* Ta32Se5S8 [Imm2, no. 44]: r2SCAN+rVV10 density 13.36 g/cm^3, formation energy ΔE_cp relative to the most competing phases 55 meV atom⁻¹, cohesion energy 7.30 eV atom⁻¹, density of states at the Fermi level 0.48 per eV per atom
* Al14Co16SiB [Cm, no. 8]: DFT (PBEsol) density 6.45 g/cm^3, formation energy ΔE_cp relative to the most competing phases 48 meV atom⁻¹, density of states at the Fermi level 0.58 per eV per atom
* CuYSb [P63/mmc, no. 194]: DFT (r2SCAN) density 6.90 g/cm^3, formation energy ΔE_cp relative to the most competing phases 62 meV atom⁻¹, cohesion energy 4.39 eV atom⁻¹, density of states at the Fermi level 0.10 per eV per atom
* Tl4Al2SiTe2S5 [P-1]: r2SCAN+rVV10 density 5.84 g/cm^3, formation energy ΔE_cp relative to the most competing phases 26 meV atom⁻¹, cohesion energy 3.76 eV atom⁻¹
* Mg2Cs3Cl7 [I4/mmm, no. 139]: DFT (r2SCAN) density 3.28 g/cm^3, formation energy ΔE_cp relative to the most competing phases 10 meV atom⁻¹, cohesion energy 3.48 eV atom⁻¹
* CdSb2O6 [P312, no. 149]: DFT (r2SCAN) density 6.64 g/cm^3, formation energy ΔE_cp relative to the most competing phases 10 meV atom⁻¹, cohesion energy 4.11 eV atom⁻¹
* Pd2Hf [P6222, no. 180]: r2SCAN+rVV10 density 13.10 g/cm^3, formation energy ΔE_cp relative to the most competing phases 54 meV atom⁻¹, cohesion energy 5.97 eV atom⁻¹, density of states at the Fermi level 0.61 per eV per atom
* AlLi5SiSe2 [P-3m1, no. 164]: DFT (r2SCAN) density 2.57 g/cm^3, formation energy ΔE_cp relative to the most competing phases 19 meV atom⁻¹, cohesion energy 3.37 eV atom⁻¹
* AuRb2 [P42/mnm, no. 136]: DFT (r2SCAN) density 3.56 g/cm^3, formation energy ΔE_cp relative to the most competing phases 67 meV atom⁻¹, cohesion energy 1.80 eV atom⁻¹, density of states at the Fermi level 0.61 per eV per atom
* GaMn4Se8 [F-43m, no. 216]: DFT (r2SCAN) density 5.32 g/cm^3, formation energy ΔE_cp relative to the most competing phases 25 meV atom⁻¹, cohesion energy 3.49 eV atom⁻¹, density of states at the Fermi level 0.24 per eV per atom
* InAs [Pbam]: DFT (r2SCAN) density 5.40 g/cm^3, formation energy ΔE_cp relative to the most competing phases 42 meV atom⁻¹, cohesion energy 2.98 eV atom⁻¹ [experimental value: InAs (F-43m): cohesive energy = 3.1 eV per atom (298 K); InAs (cubic, F-43m): density = 5.667 g/cm³ (300 K)]
* SrLu2S4 [Cmcm]: r2SCAN+rVV10 density 5.78 g/cm^3, formation energy ΔE_cp relative to the most competing phases 21 meV atom⁻¹, cohesion energy 5.76 eV atom⁻¹ [experimental value: SrLu2S4 (CaFe2O4 type, Pnma): density = 5.84 g/cm³ (X-ray density)]
* PdTi16V7O40 [P-1]: r2SCAN+U density 4.50 g/cm^3, formation energy ΔE_cp relative to the most competing phases 58 meV atom⁻¹
* PtRuSbTe3 [P21]: r2SCAN+rVV10 density 9.73 g/cm^3, formation energy ΔE_cp relative to the most competing phases 86 meV atom⁻¹, cohesion energy 4.21 eV atom⁻¹, density of states at the Fermi level 0.38 per eV per atom
* GaZnCa2 [Fm-3m, no. 225]: DFT (r2SCAN) density 3.68 g/cm^3, formation energy ΔE_cp relative to the most competing phases 33 meV atom⁻¹, cohesion energy 2.49 eV atom⁻¹, density of states at the Fermi level 0.48 per eV per atom
* OsNi2Te6 [P-31m, no. 162]: DFT (LDA) density 8.92 g/cm^3, formation energy ΔE_cp relative to the most competing phases 85 meV atom⁻¹, density of states at the Fermi level 0.62 per eV per atom